Calculated properties

According to r²SCAN+rVV10, Na(100)/ZrIr3(100) has a work per unit area to separate the interface into two free surfaces of 1.80 J/m², a minimum atom–atom distance between film and substrate of 2.80 Å and a work function of Na minus that of ZrIr3 of -2.49 eV.
According to r²SCAN+rVV10, Rh(111)/ZrO2(210) (polar orthorhombic hafnia type) has an interfacial distance of 1.83 Å.
At the r²SCAN+rVV10 level, In(101)/Zr5Al3C(10-10), lattice match 2 shows a work per unit area to separate the interface into two free surfaces of 2.16 J/m², a minimum atom–atom distance between film and substrate of 2.80 Å and a work function of In minus that of Zr5Al3C of -0.714 eV.
According to r²SCAN+rVV10 with HSE06 band edges, BaMoO4(001)/AgScO2(0001) has a valence band lineup (BaMoO4 measured from AgScO2) of -3.88 eV and a conduction band lineup (BaMoO4 measured from AgScO2) of -1.88 eV.
At the r²SCAN+rVV10 with HSE06 band edges level, trigonal La2O3(0001)/GdTaO4(010) (remark: 4f levels left out) shows a valence band lineup (La2O3 measured from GdTaO4) of 1.03 eV and a conduction band lineup (La2O3 measured from GdTaO4) of 0.700 eV.
According to r²SCAN+rVV10, SrMg2N2(0001)/GaAs(110) has a work per unit area to separate the interface into two free surfaces of 0.654 J/m², a minimum atom–atom distance between film and substrate of 1.89 Å and an interface dipole potential of -1.05 eV.
At the r²SCAN+rVV10 level, Sn(101)/Ti2AlN(10-10) shows a work per unit area to separate the interface into two free surfaces of 1.65 J/m², a minimum atom–atom distance between film and substrate of 2.72 Å and a work function of Sn minus that of Ti2AlN of 0.0455 eV.
At the r²SCAN+rVV10 level, ErMg(110)/Ca2Ge(011) (remark: this method failed a lab check: work of separation) shows a work per unit area to separate the interface into two free surfaces of 1.41 J/m².